First-principles data

[r2SCAN+rVV10] hexagonal BaPt3Zn2 (No. 191), (30-31) face: surface energy = 1.49 J/m2
[r2SCAN] cubic Y4RuS3 (No. 221), (100) face: surface energy = 0.70 J/m2
[r2SCAN] langbeinite-type Tl2Mg2(SO4)3, (100) face: surface energy = 0.53 J/m2
[r2SCAN] orthorhombic VCrB2 (No. 38), (113) face, without spin polarization: surface energy = 3.71 J/m2
[r2SCAN] Ba2Ni2Cu (P-3m1), (0001) surface, no spin: surface energy = 0.26 J/m2
[r2SCAN+rVV10] VO(OH) (Cmc21), (010) surface: surface energy = 0.48 J/m2
[r2SCAN] tetragonal CaMg8Ag4 (No. 139), (301) face: surface energy = 0.91 J/m2
[r2SCAN] cubic thorium(IV) nitride (Th3N4) (No. 220), (411) face: surface energy = 1.40 J/m2
[r2SCAN+rVV10] PbTe2 (Pa-3), (511) surface (remark: may be polar): surface energy = 0.34 J/m2
[r2SCAN] orthorhombic Ti2Sn3O10 (No. 29), (150) face: surface energy = 1.35 J/m2
[r2SCAN] cubic Tb2Hf2O7 (No. 227), (331) face, alternative termination: surface energy = 1.41 J/m2
[r2SCAN+rVV10] trigonal Cs8Rb3O4 (No. 164), (10-13) face: surface energy = 0.14 J/m2